Crystal; Case; Method; Remark; Core-level F 1s binding energy (from the vacuum level of the adsorbate-free surface, calibrated to one measured line) [eV]
bare β-Si3N4 (10-10) surface; "F atom (in F4W; bonded to W; one of 4 alike) of reacted WF6 (split into F4W (on N) and 2 × F (on Si)), at a coverage of 0.76/nm²"; r2SCAN ΔSCF on r2SCAN+rVV10 geometries; "its lab check passed, but had no case like this; other products may be lower; less sure, as electrons probably drifted into a level that the hole pulls down"; 690.66